Simulation summary

| Formula | System | Functional | Remark | FS energy referenced to the separated reactants, neutral site and gas-phase NH<sub>3</sub> [eV] |
|---|---|---|---|---|
| an O vacancy near the interface of GeO2 on Ge(001) | 0.6 Å into the amorphous GeO2 from interface 1, total charge 0, reaction: among the atoms of Ge-Ge + NH3, a step that breaks N-H and forms Ge-H | r²SCAN+rVV10 | one path at one site in one model; an end point may not be fully relaxed; not checked against measurements | -0.82 |